Computed values

crystal	symmetry	system	theory	result
Ca<sub>4</sub>TeSeF<sub>4</sub>	#65	(001) biaxial strain, ε<sub>∥</sub> = +3%, ε<sub>⊥</sub> = 0	DFT-HSE06	calculated E<sub>g</sub> (direct) 3.079 eV; strain energy per atom 13.29 meV/atom; average in-plane normal stress (+ tensile, − compressive) 3.541 GPa
BaBi2ZrO6	R-3	at 1.5 GPa	DFT-PBEsol	static relative permittivity 47.2